Relaxed structures from a DFT study of B at the Σ5 (210)[001] symmetric tilt grain boundary in fcc Au

They can include metastable forms and reference structures, such as a clean host or a free molecule. Learned potentials proposed many of the starting structures, and made any amorphous part.

A periodic cell (Au116B), relaxed in r2SCAN with the first 14 atoms held:
117
Lattice="8.249 0 0 0 9.2226 0 0 0 27.4484" pbc="T T T"
Au 1.565 3.724 0.496
Au 4.618 3.721 0.494
Au 3.091 1.327 0.609
Au 7.217 8.387 0.556
Au 7.221 1.814 1.338
Au 5.208 6.375 1.347
Au 0.982 6.38 1.353
Au 0.982 1.768 26.095
Au 5.208 1.764 26.102
Au 7.221 6.426 26.11
Au 3.091 5.938 26.84
Au 7.217 3.776 26.893
Au 1.565 8.335 26.952
Au 4.618 8.333 26.954
Au 1.121 0.034 2.179
Au 5.067 0.039 2.18
Au 7.221 4.546 2.211
Au 3.095 4.748 2.507
Au 1.061 2.764 3.11
Au 5.135 2.765 3.107
Au 3.099 7.467 3.128
Au 7.22 7.364 3.179
Au 7.226 0.917 4.04
Au 3.096 0.989 3.991
Au 5.213 5.532 4.147
Au 0.986 5.535 4.155
Au 7.23 3.667 5.034
Au 1.048 8.319 4.963
Au 5.157 8.319 4.965
Au 3.096 3.667 5.096
Au 1.039 1.854 5.901
Au 5.165 1.861 5.869
Au 3.108 6.452 5.923
Au 7.219 6.46 5.958
Au 3.096 0.02 6.784
Au 7.238 0.022 6.783
Au 1.044 4.602 6.908
Au 5.163 4.599 6.898
Au 1.05 7.389 7.714
Au 5.156 7.391 7.74
Au 3.091 2.764 7.847
Au 7.24 2.769 7.811
Au 5.165 0.96 8.571
Au 1.042 0.966 8.685
Au 3.107 5.528 8.724
Au 7.223 5.518 8.716
Au 3.055 8.346 9.533
Au 7.266 8.324 9.505
Au 5.168 3.624 9.681
Au 1.042 3.703 9.701
Au 5.153 6.391 10.505
Au 1.051 6.502 10.457
Au 7.219 1.901 10.625
Au 3.088 1.842 10.684
Au 5.188 9.149 11.157
Au 0.988 0.034 11.477
Au 7.136 4.611 11.528
Au 3.228 4.614 11.556
Au 7.191 7.426 12.293
Au 3.129 7.481 12.302
Au 0.941 2.859 12.579
B 3.143 2.766 12.751
Au 1.06 5.637 13.096
Au 6.762 0.838 13.22
Au 5.246 3.366 13.193
Au 3.803 0.774 13.356
Au 1.113 0.673 14.246
Au 6.821 5.508 14.277
Au 3.572 5.633 14.311
Au 5.243 7.848 14.427
Au 2.994 2.904 14.995
Au 7.33 2.806 15.061
Au 1.076 7.351 15.207
Au 7.189 9.194 15.946
Au 1.036 4.653 15.974
Au 3.218 9.138 15.996
Au 5.187 4.462 16.201
Au 5.178 1.749 16.866
Au 1.075 1.81 16.88
Au 7.201 6.444 16.907
Au 3.162 6.418 16.962
Au 3.074 3.626 17.838
Au 5.205 8.242 17.784
Au 7.287 3.642 17.874
Au 1.052 8.296 17.858
Au 3.13 0.888 18.742
Au 7.237 0.895 18.735
Au 1.048 5.521 18.793
Au 5.186 5.519 18.831
Au 1.059 2.736 19.689
Au 5.17 2.749 19.671
Au 3.12 7.349 19.671
Au 7.237 7.355 19.674
Au 3.108 4.588 20.621
Au 7.239 4.594 20.631
Au 1.046 9.2 20.583
Au 5.18 9.201 20.573
Au 3.114 1.827 21.519
Au 7.229 1.838 21.489
Au 1.042 6.436 21.562
Au 5.175 6.437 21.569
Au 3.108 8.262 22.377
Au 7.23 8.258 22.436
Au 1.05 3.69 22.463
Au 5.159 3.689 22.462
Au 0.985 0.918 23.303
Au 5.221 0.913 23.309
Au 7.228 5.508 23.401
Au 3.1 5.579 23.441
Au 7.221 2.75 24.269
Au 3.101 2.852 24.301
Au 1.07 7.361 24.345
Au 5.13 7.361 24.343
Au 3.096 0.14 24.948
Au 7.223 9.152 25.241
Au 1.124 4.639 25.266
Au 5.068 4.642 25.263

A periodic cell (Au116B), relaxed in r2SCAN with the first 14 atoms held:
117
Lattice="8.249 0 0 0 9.2226 0 0 0 27.4484" pbc="T T T"
Au 1.565 3.724 0.496
Au 4.618 3.721 0.494
Au 3.091 1.327 0.609
Au 7.217 8.387 0.556
Au 7.221 1.814 1.338
Au 5.208 6.375 1.347
Au 0.982 6.38 1.353
Au 0.982 1.768 26.095
Au 5.208 1.764 26.102
Au 7.221 6.426 26.11
Au 3.091 5.938 26.84
Au 7.217 3.776 26.893
Au 1.565 8.335 26.952
Au 4.618 8.333 26.954
Au 1.121 0.033 2.178
Au 5.072 0.039 2.179
Au 7.223 4.547 2.21
Au 3.098 4.748 2.506
Au 1.064 2.762 3.109
Au 5.139 2.767 3.108
Au 3.103 7.469 3.132
Au 7.228 7.363 3.177
Au 7.234 0.918 4.043
Au 3.102 0.992 3.984
Au 5.223 5.534 4.146
Au 0.995 5.537 4.157
Au 7.241 3.667 5.031
Au 1.057 8.322 4.966
Au 5.167 8.319 4.965
Au 3.107 3.671 5.096
Au 1.049 1.857 5.901
Au 5.181 1.861 5.868
Au 3.122 6.451 5.922
Au 7.232 6.464 5.958
Au 3.11 0.024 6.775
Au 7.252 0.019 6.792
Au 1.049 4.602 6.907
Au 5.192 4.599 6.898
Au 1.067 7.388 7.716
Au 5.176 7.391 7.741
Au 3.114 2.767 7.826
Au 7.261 2.769 7.828
Au 5.194 0.959 8.573
Au 1.058 0.966 8.681
Au 3.128 5.523 8.714
Au 7.249 5.523 8.724
Au 3.085 8.327 9.512
Au 7.299 8.341 9.529
Au 5.199 3.627 9.682
Au 1.07 3.699 9.703
Au 5.209 6.39 10.502
Au 1.06 6.499 10.464
Au 3.146 1.896 10.615
Au 7.264 1.845 10.681
Au 5.172 9.143 11.161
Au 1.129 0.04 11.476
Au 3.236 4.606 11.52
Au 7.147 4.624 11.571
Au 3.173 7.426 12.299
Au 7.241 7.482 12.298
Au 1.176 2.86 12.576
B 7.229 2.758 12.742
Au 1.074 5.635 13.107
Au 3.596 0.843 13.215
Au 5.129 3.36 13.188
Au 6.559 0.769 13.359
Au 0.994 0.68 14.248
Au 3.569 5.5 14.266
Au 6.803 5.649 14.321
Au 5.113 7.855 14.431
Au 7.36 2.908 14.997
Au 3.03 2.811 15.051
Au 1.015 7.359 15.209
Au 3.163 9.204 15.947
Au 1.073 4.661 15.967
Au 7.136 9.145 15.999
Au 5.181 4.462 16.203
Au 1.032 1.82 16.878
Au 5.171 1.753 16.871
Au 3.154 6.448 16.891
Au 7.191 6.423 16.975
Au 5.143 8.246 17.783
Au 3.063 3.647 17.862
Au 7.28 3.63 17.852
Au 1.047 8.301 17.858
Au 3.106 0.901 18.741
Au 7.217 0.891 18.739
Au 1.05 5.524 18.792
Au 5.159 5.523 18.831
Au 1.046 2.742 19.689
Au 5.16 2.753 19.675
Au 3.104 7.352 19.658
Au 7.224 7.36 19.686
Au 3.101 4.595 20.632
Au 7.232 4.598 20.621
Au 1.035 9.204 20.584
Au 5.165 9.204 20.573
Au 3.105 1.831 21.522
Au 7.221 1.841 21.488
Au 1.037 6.44 21.561
Au 5.163 6.439 21.569
Au 3.1 8.265 22.375
Au 7.222 8.26 22.439
Au 1.043 3.694 22.463
Au 5.157 3.692 22.462
Au 0.98 0.919 23.303
Au 5.215 0.917 23.309
Au 7.225 5.511 23.399
Au 3.095 5.581 23.446
Au 7.22 2.751 24.268
Au 3.099 2.854 24.303
Au 1.065 7.364 24.344
Au 5.127 7.364 24.342
Au 3.094 0.143 24.949
Au 7.221 9.153 25.241
Au 1.121 4.641 25.266
Au 5.068 4.642 25.262

A periodic cell (Au116B), relaxed in r2SCAN with the first 14 atoms held:
117
Lattice="8.249 0 0 0 9.2226 0 0 0 27.4484" pbc="T T T"
Au 1.565 3.724 0.496
Au 4.618 3.721 0.494
Au 3.091 1.327 0.609
Au 7.217 8.387 0.556
Au 7.221 1.814 1.338
Au 5.208 6.375 1.347
Au 0.982 6.38 1.353
Au 0.982 1.768 26.095
Au 5.208 1.764 26.102
Au 7.221 6.426 26.11
Au 3.091 5.938 26.84
Au 7.217 3.776 26.893
Au 1.565 8.335 26.952
Au 4.618 8.333 26.954
Au 1.116 0.035 2.178
Au 5.067 0.037 2.179
Au 7.215 4.545 2.208
Au 3.093 4.749 2.503
Au 1.056 2.757 3.107
Au 5.126 2.758 3.107
Au 3.093 7.47 3.126
Au 7.214 7.369 3.177
Au 7.215 0.912 4.048
Au 3.089 0.982 3.992
Au 0.971 5.535 4.14
Au 5.206 5.535 4.141
Au 7.209 3.658 5.014
Au 1.036 8.319 4.969
Au 5.144 8.317 4.971
Au 3.083 3.66 5.082
Au 1.022 1.842 5.899
Au 5.146 1.846 5.883
Au 3.089 6.453 5.901
Au 7.205 6.466 5.952
Au 3.081 0.01 6.8
Au 7.218 0.013 6.811
Au 1.012 4.602 6.867
Au 5.143 4.6 6.885
Au 1.035 7.389 7.729
Au 5.132 7.394 7.739
Au 3.077 2.755 7.821
Au 7.202 2.765 7.771
Au 5.124 0.935 8.618
Au 1.051 0.933 8.684
Au 3.062 5.549 8.669
Au 7.198 5.529 8.694
Au 7.251 8.286 9.548
Au 1.012 3.684 9.606
Au 3.05 8.321 9.584
Au 5.105 3.634 9.664
Au 7.188 1.788 10.476
Au 5.134 6.396 10.506
Au 0.994 6.529 10.522
Au 3.076 1.897 10.708
Au 5.177 9.092 11.235
Au 3.033 4.684 11.427
Au 7.132 4.653 11.412
Au 1.06 0.062 11.527
Au 0.878 2.849 12.396
Au 3.102 7.423 12.392
Au 7.268 7.529 12.447
Au 4.954 3.195 12.711
B 7.078 3.267 13.159
Au 1.032 5.556 13.197
Au 3.652 0.785 13.288
Au 6.684 0.981 13.256
Au 6.638 5.373 14.138
Au 3.653 5.399 14.195
Au 1.087 0.853 14.291
Au 5.226 7.826 14.414
Au 3.139 2.796 15.112
Au 1.115 7.447 15.121
Au 7.365 2.843 15.246
Au 7.19 9.175 15.939
Au 1.15 4.695 15.959
Au 3.246 9.196 15.973
Au 5.185 4.477 16.279
Au 7.229 6.43 16.762
Au 3.208 6.459 16.837
Au 5.217 1.745 16.934
Au 1.114 1.816 16.981
Au 5.227 8.209 17.759
Au 1.075 8.272 17.818
Au 3.088 3.668 17.916
Au 7.322 3.686 17.939
Au 7.262 0.886 18.741
Au 3.161 0.875 18.769
Au 1.072 5.546 18.763
Au 5.21 5.538 18.862
Au 3.137 7.344 19.633
Au 7.266 7.348 19.633
Au 1.083 2.746 19.731
Au 5.186 2.754 19.706
Au 1.062 9.191 20.565
Au 5.209 9.185 20.566
Au 3.123 4.607 20.655
Au 7.263 4.612 20.659
Au 3.132 1.823 21.538
Au 7.242 1.838 21.495
Au 1.061 6.446 21.547
Au 5.187 6.444 21.579
Au 3.121 8.263 22.361
Au 7.248 8.254 22.428
Au 1.062 3.694 22.482
Au 5.171 3.689 22.483
Au 0.994 0.912 23.296
Au 5.232 0.906 23.309
Au 7.241 5.513 23.408
Au 3.104 5.585 23.452
Au 7.229 2.745 24.273
Au 3.105 2.854 24.319
Au 1.073 7.366 24.34
Au 5.136 7.367 24.342
Au 3.098 0.138 24.944
Au 7.228 9.153 25.242
Au 1.125 4.644 25.27
Au 5.072 4.647 25.267

A periodic cell (Au116B), relaxed in r2SCAN with the first 14 atoms held:
117
Lattice="8.249 0 0 0 9.2226 0 0 0 27.4484" pbc="T T T"
Au 1.565 3.724 0.496
Au 4.618 3.721 0.494
Au 3.091 1.327 0.609
Au 7.217 8.387 0.556
Au 7.221 1.814 1.338
Au 5.208 6.375 1.347
Au 0.982 6.38 1.353
Au 0.982 1.768 26.095
Au 5.208 1.764 26.102
Au 7.221 6.426 26.11
Au 3.091 5.938 26.84
Au 7.217 3.776 26.893
Au 1.565 8.335 26.952
Au 4.618 8.333 26.954
Au 1.121 0.037 2.175
Au 5.07 0.04 2.179
Au 7.221 4.546 2.208
Au 3.098 4.749 2.504
Au 1.064 2.762 3.11
Au 5.135 2.764 3.108
Au 3.1 7.47 3.125
Au 7.22 7.366 3.175
Au 7.231 0.918 4.043
Au 3.098 0.991 3.985
Au 0.987 5.536 4.147
Au 5.218 5.529 4.144
Au 7.235 3.664 5.03
Au 1.052 8.327 4.955
Au 5.162 8.32 4.965
Au 3.103 3.666 5.093
Au 1.043 1.857 5.909
Au 5.174 1.857 5.872
Au 3.116 6.455 5.906
Au 7.226 6.465 5.945
Au 3.099 0.027 6.776
Au 7.249 0.025 6.793
Au 1.046 4.6 6.889
Au 5.179 4.592 6.898
Au 1.06 7.395 7.698
Au 5.171 7.391 7.727
Au 3.106 2.764 7.837
Au 7.245 2.767 7.823
Au 5.179 0.957 8.578
Au 1.052 0.963 8.701
Au 3.119 5.524 8.68
Au 7.246 5.518 8.691
Au 3.082 8.337 9.508
Au 7.283 8.334 9.519
Au 5.178 3.6 9.712
Au 1.055 3.691 9.688
Au 1.068 6.528 10.431
Au 5.193 6.395 10.472
Au 3.098 1.884 10.666
Au 7.247 1.863 10.662
Au 5.169 9.145 11.16
Au 1.064 0.072 11.511
Au 3.2 4.632 11.464
Au 7.165 4.604 11.456
Au 3.147 7.445 12.284
Au 7.229 7.447 12.285
Au 1.076 2.867 12.566
Au 5.115 3.181 12.926
Au 1.107 5.704 13.082
Au 3.633 0.804 13.249
Au 6.666 0.79 13.253
B 0.092 4.09 14.045
Au 6.588 5.429 14.115
Au 3.669 5.464 14.193
Au 1.032 0.722 14.274
Au 5.161 7.84 14.385
Au 7.143 2.724 15.14
Au 3.129 2.793 15.072
Au 1.046 7.38 15.224
Au 1.09 4.604 15.933
Au 7.121 9.145 15.963
Au 3.194 9.176 15.956
Au 5.152 4.471 16.264
Au 7.173 6.406 16.838
Au 5.149 1.729 16.932
Au 1.052 1.807 16.914
Au 3.156 6.424 16.869
Au 5.16 8.203 17.78
Au 3.05 3.648 17.905
Au 7.278 3.655 17.913
Au 1.036 8.284 17.852
Au 7.217 0.881 18.738
Au 1.04 5.529 18.749
Au 3.105 0.876 18.761
Au 5.172 5.517 18.862
Au 1.048 2.736 19.709
Au 5.155 2.74 19.703
Au 3.101 7.336 19.651
Au 7.227 7.341 19.656
Au 7.242 4.599 20.647
Au 1.025 9.189 20.577
Au 5.17 9.184 20.569
Au 3.092 4.595 20.651
Au 3.103 1.822 21.533
Au 7.221 1.834 21.494
Au 1.034 6.438 21.55
Au 5.165 6.437 21.577
Au 3.097 8.26 22.369
Au 7.222 8.252 22.436
Au 1.044 3.688 22.476
Au 5.157 3.687 22.477
Au 0.979 0.908 23.302
Au 5.216 0.909 23.307
Au 7.227 5.509 23.408
Au 3.093 5.581 23.449
Au 7.22 2.744 24.273
Au 3.097 2.852 24.313
Au 1.066 7.363 24.343
Au 5.126 7.362 24.343
Au 3.094 0.139 24.946
Au 7.22 9.152 25.242
Au 1.122 4.642 25.268
Au 5.067 4.643 25.266

A periodic cell (Au116B), relaxed in r2SCAN with the first 14 atoms held:
117
Lattice="8.249 0 0 0 9.2226 0 0 0 27.4484" pbc="T T T"
Au 1.565 3.724 0.496
Au 4.618 3.721 0.494
Au 3.091 1.327 0.609
Au 7.217 8.387 0.556
Au 7.221 1.814 1.338
Au 5.208 6.375 1.347
Au 0.982 6.38 1.353
Au 0.982 1.768 26.095
Au 5.208 1.764 26.102
Au 7.221 6.426 26.11
Au 3.091 5.938 26.84
Au 7.217 3.776 26.893
Au 1.565 8.335 26.952
Au 4.618 8.333 26.954
Au 1.116 0.035 2.178
Au 5.065 0.037 2.181
Au 7.215 4.547 2.211
Au 3.09 4.748 2.507
Au 1.053 2.761 3.112
Au 5.125 2.765 3.108
Au 3.091 7.468 3.129
Au 7.21 7.362 3.179
Au 7.211 0.917 4.04
Au 3.087 0.986 3.989
Au 0.97 5.531 4.153
Au 5.2 5.527 4.15
Au 7.212 3.664 5.038
Au 1.034 8.32 4.958
Au 5.136 8.315 4.971
Au 3.075 3.661 5.095
Au 1.015 1.852 5.907
Au 5.145 1.855 5.87
Au 3.086 6.444 5.919
Au 7.192 6.46 5.955
Au 3.07 0.02 6.789
Au 7.215 0.022 6.779
Au 1.009 4.597 6.906
Au 5.127 4.587 6.907
Au 1.027 7.385 7.698
Au 5.115 7.376 7.745
Au 3.06 2.757 7.84
Au 7.202 2.774 7.826
Au 5.136 0.958 8.573
Au 1.005 0.96 8.693
Au 3.059 5.499 8.735
Au 7.17 5.513 8.697
Au 3.024 8.329 9.535
Au 7.224 8.322 9.48
Au 5.092 3.6 9.735
Au 1.028 3.69 9.713
Au 0.998 6.519 10.423
Au 5.055 6.365 10.524
Au 7.194 1.895 10.626
Au 3.048 1.825 10.676
Au 5.158 9.142 11.147
Au 0.975 0.067 11.497
Au 7.109 4.646 11.458
Au 3.155 4.502 11.62
Au 7.141 7.434 12.243
Au 3.071 7.511 12.318
Au 0.865 2.863 12.586
Au 5.281 3.208 13.014
Au 0.965 5.754 13.077
Au 6.774 0.804 13.22
Au 3.77 0.812 13.283
B 2.147 4.111 13.807
Au 6.705 5.489 14.21
Au 3.777 5.562 14.175
Au 1.151 0.714 14.252
Au 5.262 7.886 14.448
Au 3.216 2.781 15.097
Au 7.273 2.804 15.061
Au 1.153 7.395 15.236
Au 1.09 4.612 15.834
Au 3.275 9.188 15.994
Au 7.244 9.207 15.953
Au 5.233 4.481 16.264
Au 1.103 1.831 16.893
Au 5.243 1.754 16.915
Au 3.232 6.428 16.883
Au 7.27 6.43 16.853
Au 5.261 8.224 17.769
Au 3.1 3.668 17.891
Au 7.361 3.666 17.874
Au 1.103 8.31 17.861
Au 3.174 0.903 18.75
Au 1.096 5.54 18.725
Au 7.28 0.902 18.75
Au 5.224 5.536 18.857
Au 3.154 7.356 19.647
Au 1.092 2.752 19.701
Au 5.212 2.765 19.688
Au 7.283 7.354 19.659
Au 3.128 4.613 20.637
Au 7.28 4.608 20.632
Au 1.083 9.207 20.581
Au 5.212 9.2 20.563
Au 3.141 1.839 21.523
Au 7.252 1.846 21.496
Au 1.07 6.446 21.546
Au 5.202 6.447 21.573
Au 3.133 8.269 22.37
Au 7.255 8.263 22.429
Au 1.07 3.698 22.469
Au 5.179 3.699 22.469
Au 1.001 0.921 23.3
Au 5.235 0.914 23.307
Au 7.249 5.516 23.401
Au 3.11 5.586 23.445
Au 7.231 2.754 24.27
Au 3.111 2.855 24.308
Au 1.078 7.366 24.342
Au 5.141 7.366 24.341
Au 3.102 0.142 24.946
Au 7.229 9.154 25.241
Au 1.128 4.643 25.266
Au 5.074 4.647 25.264

A periodic cell (Au116B), relaxed in r2SCAN with the first 14 atoms held:
117
Lattice="8.249 0 0 0 9.2226 0 0 0 27.4484" pbc="T T T"
Au 1.565 3.724 0.496
Au 4.618 3.721 0.494
Au 3.091 1.327 0.609
Au 7.217 8.387 0.556
Au 7.221 1.814 1.338
Au 5.208 6.375 1.347
Au 0.982 6.38 1.353
Au 0.982 1.768 26.095
Au 5.208 1.764 26.102
Au 7.221 6.426 26.11
Au 3.091 5.938 26.84
Au 7.217 3.776 26.893
Au 1.565 8.335 26.952
Au 4.618 8.333 26.954
Au 1.121 0.03 2.181
Au 5.069 0.038 2.179
Au 7.224 4.544 2.21
Au 3.096 4.745 2.508
Au 1.065 2.759 3.111
Au 5.136 2.761 3.109
Au 3.101 7.463 3.131
Au 7.227 7.357 3.179
Au 7.232 0.911 4.04
Au 3.099 0.984 3.989
Au 5.22 5.525 4.144
Au 0.993 5.529 4.163
Au 7.239 3.655 5.031
Au 1.055 8.314 4.968
Au 5.163 8.307 4.963
Au 3.104 3.658 5.094
Au 1.047 1.842 5.908
Au 5.178 1.842 5.873
Au 3.119 6.441 5.925
Au 7.23 6.451 5.959
Au 3.115 0.012 6.783
Au 7.241 0.011 6.79
Au 1.05 4.589 6.916
Au 5.183 4.577 6.89
Au 1.064 7.377 7.711
Au 5.173 7.372 7.746
Au 3.115 2.753 7.833
Au 7.247 2.756 7.817
Au 5.184 0.958 8.597
Au 1.055 0.945 8.684
Au 3.159 5.494 8.709
Au 7.208 5.49 8.714
Au 3.097 8.291 9.509
Au 7.273 8.288 9.504
Au 1.062 3.647 9.699
Au 5.188 3.616 9.738
Au 1.066 6.406 10.404
Au 3.139 1.861 10.646
Au 5.188 6.386 10.599
Au 7.236 1.867 10.65
Au 5.188 9.131 11.176
Au 1.062 0.085 11.397
Au 3.205 4.587 11.52
Au 7.184 4.598 11.529
Au 3.115 7.525 12.341
Au 7.266 7.511 12.33
Au 1.066 2.901 12.528
Au 5.199 3.339 13.104
Au 1.079 5.598 13.145
B 1.068 7.945 13.136
Au 3.754 0.921 13.291
Au 6.636 0.909 13.284
Au 1.068 0.752 14.21
Au 3.695 5.54 14.192
Au 6.705 5.543 14.211
Au 5.187 7.916 14.473
Au 2.98 2.914 15.001
Au 7.367 2.901 15.02
Au 1.021 7.425 15.235
Au 3.197 0.038 15.983
Au 7.154 0.051 15.985
Au 1.05 4.707 15.987
Au 5.18 4.455 16.196
Au 5.168 1.792 16.911
Au 1.053 1.86 16.87
Au 3.172 6.462 16.859
Au 7.172 6.458 16.887
Au 5.171 8.259 17.757
Au 3.069 3.677 17.863
Au 7.276 3.672 17.88
Au 1.046 8.31 17.871
Au 3.102 0.92 18.755
Au 7.237 0.917 18.752
Au 5.167 5.538 18.817
Au 1.048 5.553 18.774
Au 3.119 7.368 19.642
Au 1.052 2.766 19.687
Au 5.16 2.773 19.69
Au 7.217 7.371 19.662
Au 3.098 4.616 20.633
Au 7.235 4.618 20.631
Au 1.038 9.218 20.59
Au 5.17 9.216 20.563
Au 3.107 1.845 21.527
Au 7.223 1.855 21.496
Au 1.038 6.456 21.544
Au 5.166 6.451 21.559
Au 3.104 8.273 22.368
Au 7.224 8.269 22.433
Au 1.045 3.706 22.467
Au 5.156 3.704 22.466
Au 0.982 0.926 23.305
Au 5.215 0.92 23.307
Au 7.227 5.523 23.398
Au 3.095 5.589 23.443
Au 7.218 2.758 24.271
Au 3.098 2.858 24.305
Au 1.066 7.367 24.338
Au 5.128 7.368 24.339
Au 3.095 0.142 24.946
Au 7.22 9.156 25.24
Au 1.122 4.644 25.265
Au 5.067 4.646 25.262

A periodic cell (Au115B), relaxed in r2SCAN with the first 14 atoms held:
116
Lattice="8.249 0 0 0 9.2226 0 0 0 27.4484" pbc="T T T"
Au 1.565 3.724 0.496
Au 4.618 3.721 0.494
Au 3.091 1.327 0.609
Au 7.217 8.387 0.556
Au 7.221 1.814 1.338
Au 5.208 6.375 1.347
Au 0.982 6.38 1.353
Au 0.982 1.768 26.095
Au 5.208 1.764 26.102
Au 7.221 6.426 26.11
Au 3.091 5.938 26.84
Au 7.217 3.776 26.893
Au 1.565 8.335 26.952
Au 4.618 8.333 26.954
Au 1.124 0.031 2.194
Au 5.066 0.039 2.192
Au 7.221 4.547 2.224
Au 3.099 4.748 2.516
Au 1.064 2.767 3.123
Au 5.139 2.768 3.124
Au 7.226 7.374 3.194
Au 3.103 7.469 3.163
Au 3.1 0.996 4.017
Au 7.23 0.928 4.061
Au 0.994 5.549 4.169
Au 5.219 5.546 4.165
Au 1.054 8.333 5.002
Au 5.167 8.332 4.997
Au 3.11 3.683 5.117
Au 7.235 3.681 5.056
Au 1.048 1.868 5.925
Au 5.175 1.868 5.911
Au 3.115 6.472 5.965
Au 7.237 6.479 5.989
Au 3.112 0.034 6.834
Au 7.244 0.036 6.832
Au 1.06 4.628 6.932
Au 5.18 4.63 6.929
Au 7.25 2.795 7.834
Au 1.062 7.405 7.787
Au 5.178 7.41 7.79
Au 3.117 2.795 7.866
Au 1.06 0.982 8.704
Au 5.182 0.977 8.656
Au 7.248 5.549 8.768
Au 3.129 5.564 8.782
Au 3.096 8.371 9.597
Au 7.273 8.354 9.582
Au 1.064 3.709 9.731
Au 5.197 3.679 9.714
Au 7.245 1.938 10.639
Au 5.196 6.424 10.58
Au 1.066 6.471 10.56
Au 3.124 1.91 10.676
Au 5.214 9.207 11.314
Au 1.048 0.115 11.47
Au 3.199 4.621 11.608
Au 7.206 4.607 11.592
Au 3.142 7.416 12.315
Au 7.239 7.433 12.338
B 3.094 2.817 12.81
Au 0.92 2.851 12.876
Au 5.266 3.158 13.102
Au 7.059 0.874 13.236
Au 3.423 0.744 13.311
Au 1.05 5.692 13.336
Au 6.664 5.497 14.24
Au 1.057 8.386 14.192
Au 3.689 5.593 14.298
Au 5.216 7.991 14.342
Au 3.013 2.897 15.042
Au 7.3 2.851 15.108
Au 3.115 9.126 15.922
Au 7.244 9.199 15.878
Au 1.041 4.734 15.96
Au 5.181 4.484 16.297
Au 5.154 1.719 16.808
Au 1.065 1.752 16.774
Au 7.238 6.478 16.796
Au 3.111 6.443 16.874
Au 1.035 8.232 17.68
Au 5.19 8.219 17.698
Au 3.025 3.62 17.834
Au 7.316 3.644 17.872
Au 3.1 0.869 18.671
Au 7.239 0.885 18.662
Au 1.039 5.537 18.754
Au 5.178 5.551 18.859
Au 5.162 2.748 19.618
Au 3.095 7.366 19.61
Au 7.244 7.372 19.608
Au 1.049 2.723 19.675
Au 1.036 9.192 20.523
Au 5.171 9.196 20.509
Au 3.094 4.592 20.603
Au 7.24 4.599 20.617
Au 7.216 1.827 21.448
Au 3.114 1.819 21.47
Au 1.034 6.439 21.534
Au 5.168 6.452 21.559
Au 3.097 8.269 22.34
Au 5.157 3.689 22.433
Au 7.227 8.264 22.399
Au 1.04 3.689 22.456
Au 0.983 0.918 23.279
Au 5.212 0.91 23.279
Au 7.224 5.512 23.39
Au 3.095 5.58 23.422
Au 7.214 2.742 24.254
Au 3.101 2.843 24.269
Au 1.063 7.362 24.328
Au 5.127 7.361 24.333
Au 3.094 0.132 24.932
Au 7.219 9.151 25.224
Au 1.128 4.636 25.258
Au 5.064 4.635 25.252

A periodic cell (Au116), relaxed in r2SCAN with the first 14 atoms held:
116
Lattice="8.249 0 0 0 9.2226 0 0 0 27.4484" pbc="T T T"
Au 1.565 3.724 0.496
Au 4.618 3.721 0.494
Au 3.091 1.327 0.609
Au 7.217 8.387 0.556
Au 7.221 1.814 1.338
Au 5.208 6.375 1.347
Au 0.982 6.38 1.353
Au 0.982 1.768 26.095
Au 5.208 1.764 26.102
Au 7.221 6.426 26.11
Au 3.091 5.938 26.84
Au 7.217 3.776 26.893
Au 1.565 8.335 26.952
Au 4.618 8.333 26.954
Au 1.119 0.032 2.189
Au 5.065 0.039 2.184
Au 7.219 4.545 2.218
Au 3.097 4.741 2.512
Au 1.062 2.758 3.12
Au 5.136 2.757 3.126
Au 3.095 7.466 3.141
Au 7.225 7.368 3.184
Au 3.102 0.981 4.013
Au 7.22 0.917 4.061
Au 0.988 5.529 4.158
Au 5.219 5.53 4.152
Au 1.05 8.326 4.994
Au 5.158 8.32 4.977
Au 3.111 3.658 5.108
Au 7.229 3.656 5.051
Au 1.044 1.849 5.904
Au 5.172 1.841 5.941
Au 3.108 6.455 5.921
Au 7.235 6.47 5.955
Au 3.13 0.015 6.834
Au 7.214 0.019 6.836
Au 1.047 4.586 6.911
Au 5.181 4.589 6.9
Au 1.062 7.396 7.751
Au 5.17 7.397 7.752
Au 3.132 2.743 7.871
Au 7.226 2.75 7.858
Au 1.051 0.933 8.618
Au 3.137 5.531 8.677
Au 7.227 5.532 8.683
Au 5.183 0.954 8.78
Au 3.193 8.328 9.609
Au 7.175 8.323 9.598
Au 1.065 3.591 9.686
Au 5.186 3.668 9.711
Au 1.068 6.444 10.436
Au 5.189 6.457 10.562
Au 3.152 1.868 10.78
Au 7.228 1.875 10.77
Au 1.06 9.148 11.205
Au 3.104 4.652 11.424
Au 7.287 4.652 11.425
Au 5.197 0.091 11.628
Au 3.237 7.408 12.395
Au 7.151 7.407 12.387
Au 5.196 3.204 12.611
Au 1.072 2.95 12.704
Au 1.069 5.682 13.166
Au 2.543 0.658 13.365
Au 7.809 0.675 13.352
Au 3.691 5.28 14.098
Au 6.682 5.287 14.091
Au 5.173 1.067 14.281
Au 5.182 7.565 14.75
Au 1.04 7.807 14.851
Au 3.01 2.797 15.055
Au 7.333 2.799 15.059
Au 1.051 4.706 15.819
Au 3.138 0.038 16.032
Au 7.211 0.052 16.026
Au 5.186 4.538 16.245
Au 3.092 6.482 16.683
Au 7.264 6.491 16.675
Au 1.05 1.855 16.885
Au 5.167 1.835 17.012
Au 1.047 8.29 17.745
Au 3.039 3.72 17.839
Au 5.177 8.207 17.766
Au 7.308 3.717 17.855
Au 1.045 5.572 18.668
Au 3.089 0.927 18.771
Au 7.247 0.927 18.768
Au 5.174 5.548 18.831
Au 3.093 7.361 19.579
Au 7.248 7.363 19.593
Au 1.051 2.788 19.701
Au 5.158 2.788 19.698
Au 5.17 9.202 20.539
Au 3.085 4.631 20.612
Au 7.25 4.633 20.614
Au 1.036 9.204 20.551
Au 3.102 1.848 21.528
Au 7.224 1.862 21.495
Au 1.039 6.456 21.51
Au 5.167 6.462 21.542
Au 3.1 8.27 22.342
Au 7.225 8.27 22.4
Au 1.045 3.712 22.472
Au 5.154 3.714 22.455
Au 0.98 0.921 23.293
Au 5.213 0.919 23.293
Au 7.227 5.528 23.388
Au 3.093 5.592 23.431
Au 7.215 2.756 24.268
Au 3.1 2.857 24.306
Au 1.059 7.371 24.322
Au 5.129 7.369 24.328
Au 3.093 0.135 24.936
Au 7.218 9.155 25.23
Au 1.123 4.649 25.263
Au 5.067 4.649 25.258
